[1-10](111) symmetrical tilt boundary in rutile-type TiO2 / r²SCAN (remark: not checked against measurements) / bulk W_sep on the GB planes 3.43 J/m^2
Σ11 (77-1)/(-5-57)[1-10] asymmetric tilt grain boundary in diamond-cubic Ge / r²SCAN (remark: not checked against measurements) / bulk W_sep on the GB planes 2.37 J/m^2
the Σ17 (334)[1-10] symmetric tilt grain boundary in diamond-cubic Si / r²SCAN (remark: not checked against measurements) / bulk W_sep on the GB planes 3.10 J/m^2
the Σ3 (77-5)/(-1 -1 11)[1-10] asymmetric tilt grain boundary in rock-salt MgO / r²SCAN (remark: not checked against measurements) / bulk W_sep on the GB planes 6.14 J/m^2
Σ17(223)[1-10] STGB in diamond-cubic C / r²SCAN (remark: not checked against measurements) / bulk W_sep on the GB planes 10.77 J/m^2
the Σ3 (774)/(558)[1-10] asymmetric tilt grain boundary in bcc Nb / r²SCAN (remark: not checked against measurements) / bulk W_sep on the GB planes 5.04 J/m^2
Σ29(520)[001] symmetric tilt GB in fcc Au / r²SCAN (remark: not checked against measurements) / bulk W_sep on the GB planes 2.20 J/m^2
(22-45) symmetric tilt boundary about the [1-100] axis in hexagonal close-packed Hf / r²SCAN (remark: not checked against measurements) / bulk W_sep on the GB planes 4.35 J/m^2
(20-21) symmetric tilt boundary about the [1-210] axis in hexagonal close-packed Zr / r²SCAN (remark: not checked against measurements) / bulk W_sep on the GB planes 3.52 J/m^2
Σ7 (41-50) twin boundary in WC-type TaN / r²SCAN (remark: not checked against measurements) / bulk W_sep on the GB planes 6.55 J/m^2
bcc Ta Σ33(225)[1-10] STGB / r²SCAN (remark: not checked against measurements) / bulk W_sep on the GB planes 5.84 J/m^2
the (413) twin boundary in β-Sn / r²SCAN (remark: not checked against measurements) / bulk W_sep on the GB planes 0.96 J/m^2
the (211) twin boundary in monoclinic HfO2 / r²SCAN (remark: not checked against measurements) / bulk W_sep on the GB planes 4.29 J/m^2
(10-15) symmetric tilt boundary about the [1-210] axis in hexagonal close-packed Re / r²SCAN (remark: not checked against measurements) / bulk W_sep on the GB planes 6.79 J/m^2
(011) twinning interface in monoclinic ZrO2 / r²SCAN (remark: not checked against measurements) / bulk W_sep on the GB planes 3.16 J/m^2
(530) symmetric tilt boundary between bcc Fe grains with a Σ17 misorientation about [001] / r²SCAN (remark: not checked against measurements) / bulk W_sep on the GB planes 5.10 J/m^2
Σ17 (410)[001] symmetric tilt grain boundary in rutile SnO2 / r²SCAN (remark: not checked against measurements) / bulk W_sep on the GB planes 4.64 J/m^2
Σ41 (910)[001] symmetric tilt grain boundary in bcc W / r²SCAN (remark: not checked against measurements) / bulk W_sep on the GB planes 8.67 J/m^2
Σ41 (540)[001] symmetric tilt grain boundary in fcc Ag / r²SCAN (remark: not checked against measurements) / bulk W_sep on the GB planes 2.18 J/m^2
(20-25) twin interface in WC with the WC-type structure / r²SCAN (remark: not checked against measurements) / bulk W_sep on the GB planes 9.76 J/m^2